DFT-LDA gives Ba3Mg2Cd2Au4 in Imm2 (remark: doubtful: it includes the strain energy of another functional's geometry) an E_mix (ref. Ba₃Mg₄Au₄ and Ba₃Cd₄Au₄, both Immm) of -9.225 meV per atom.